Computed values

m-HfO2, C_O–Vac_O
functional: HSE
net spin moment (charge +4): 0 μB
net spin moment (charge 0): 0 μB
net spin moment (charge -1): 1 μB
net spin moment (charge -2): 0 μB